Simulation summary

Compound, Symmetry, System, Method, Remark, Result
TiTaGe2Si2, No. 5, "(100) face, film 4.3 angstroms in thickness", GGA-PBEsol, -, density of states within about 0.2 eV of the Fermi level 0.487 states/eV per atom
SnGeSi, P3m1, -, r²SCAN, -, density of states within about 0.2 eV of the Fermi level 0.031 states/eV per atom
LaPd2As2, I4/mmm, "(100) surface, 10.6 Å film", GGA-PBE, -, density of states within about 0.2 eV of the Fermi level 0.380 states/eV per atom
trigonal dititanium carbide, No. 166, "(11-20) face, film 6.2 angstroms in thickness", GGA-PBEsol, -, density of states within about 0.2 eV of the Fermi level 1.212 states/eV per atom
Hf4N3, No. 139, "(100) face, film 9.1 angstroms in thickness", GGA-PBE, -, density of states within about 0.2 eV of the Fermi level 0.603 states/eV per atom
titanium monosilicide, No. 65, "(100) face, film 3.6 angstroms in thickness", GGA-PBE, -, density of states within about 0.2 eV of the Fermi level 1.158 states/eV per atom
gold, No. 139, "(001) face, film 7.2 angstroms in thickness", LDA, doubtful, density of states within about 0.2 eV of the Fermi level 0.320 states/eV per atom
ScAuGa, No. 186, "(11-20) face, film 4.4 angstroms in thickness", r²SCAN, -, density of states within about 0.2 eV of the Fermi level 0.831 states/eV per atom
RuNi2Si6, No. 71, "(001) face, film 11.7 angstroms in thickness", r²SCAN, -, density of states within about 0.2 eV of the Fermi level 0.365 states/eV per atom
Fe2CoNi, No. 123, -, GGA-PBE, -, density of states within about 0.2 eV of the Fermi level 1.153 states/eV per atom; mean Fermi velocity 2.549 10⁵ m/s; spin polarisation near the Fermi level -74.06 %; largest spin moment on one atom 2.768 μB
B20 manganese monogermanide, -, -, GGA-PBE, doubtful, density of states within about 0.2 eV of the Fermi level 0.459 states/eV per atom; spin polarisation near the Fermi level -26.56 %
PdNiSi2, Pmc21, "(010) surface, 17.5 Å film", GGA-PBE, -, density of states within about 0.2 eV of the Fermi level 0.407 states/eV per atom
Co2Cu, No. 12, -, GGA-PBE, -, density of states within about 0.2 eV of the Fermi level 0.868 states/eV per atom; spin polarisation near the Fermi level -62.38 %; largest spin moment on one atom 1.594 μB
W2Mo, -, "(001) film, about 14 Å thick, with Nb for the outermost W", GGA-PBE, -, density of states within about 0.2 eV of the Fermi level 0.912 states/eV per atom
NbSiC2, No. 160, "(11-20) face, film 9.6 angstroms in thickness", GGA-PBE, -, density of states within about 0.2 eV of the Fermi level 0.315 states/eV per atom
WMoIn2As2, No. 12, -, optB86b-vdW, -, density of states within about 0.2 eV of the Fermi level 0.703 states/eV per atom
CdAl, No. 166, "(10-10) face, film 3.4 angstroms in thickness", GGA-PBE, doubtful, density of states within about 0.2 eV of the Fermi level 0.491 states/eV per atom
TiCoCuAl, No. 99, "(110) face, film 4.0 angstroms in thickness", GGA-PBEsol, -, density of states within about 0.2 eV of the Fermi level 0.853 states/eV per atom
rutile VO2, P42/mnm, "(100) surface, 9.1 Å film", r²SCAN, doubtful, density of states within about 0.2 eV of the Fermi level 0.683 states/eV per atom
fluorite-type cobalt disilicide, -, "(111) face, film 9.3 angstroms in thickness", optB86b-vdW, -, density of states within about 0.2 eV of the Fermi level 0.686 states/eV per atom
Hf4Se4Te3S, P3m1, "sheet, 2 layers", optB88-vdW, doubtful, density of states within about 0.2 eV of the Fermi level 0.123 states/eV per atom
delta-tungsten mononitride, No. 187, "(11-20) face, film 5.7 angstroms in thickness", r2SCAN+rVV10, doubtful, density of states within about 0.2 eV of the Fermi level 0.246 states/eV per atom
TiNiS2, No. 44, "(010) face, film 16.9 angstroms in thickness", GGA-PBEsol, -, density of states within about 0.2 eV of the Fermi level 0.503 states/eV per atom
PtPdSi2, P21/m, "(010) surface, 7.2 Å film", GGA-PBE, -, density of states within about 0.2 eV of the Fermi level 0.366 states/eV per atom